Calculated properties

[WC] Cd2SnS2Se(11-20) surface (P3m1, trigonal), slab thickness = 7.9 Å (remark: doubtful: it includes the strain energy of another functional's geometry): surface energy per unit area = 0.48 J/m²
[DFT (PBEsol)] InBiSe2 (R3m, rhombohedral): ΔE_f = -0.34 eV atom⁻¹
[DFT (r2SCAN)] SrHN (Pnma), (001) surface, 11.1 Å film: z_max − z_min of the slab's atomic positions = 10.41 Å, smallest interatomic separation = 1.028 Å
[hybrid DFT (HSE06)] half-Heusler YbPtSb(110) surface, slab thickness = 11.5 Å: electron work function = 3.69 eV
[PET-OMAD-S (machine-learned potential)] V5Ge(100) surface (Cmmm, orthorhombic), slab thickness = 4.1 Å: surface energy per unit area = 2.28 J/m²
[B3PW91] MoW3S4Se4 (Pm): absorption edge at α = 10 μm⁻¹ = 2.736 eV, optical reflectivity at a wavelength of 589 nm = 32.13 %, refractive index n (λ = 589 nm) = 3.617, extinction coefficient κ (λ = 589 nm) = 0.000, refractive index n (λ = 193 nm) = 2.732, extinction coefficient κ (λ = 193 nm) = 2.267
[mBEEF] Cr8Ru5 (R-3m, rhombohedral) (remark: doubtful: it includes the strain energy of another functional's geometry): ΔE_f = 0.29 eV atom⁻¹
[r²SCAN+D3(BJ)-ATM] Ag2Cu2TiS4 (I-42m, tetragonal), Sb substituting for S (SbS), 1-in-16 replacement (remark: doubtful): total magnetic moment per cell = 0.333 μB, highest spin moment of any atom = 0.056 μB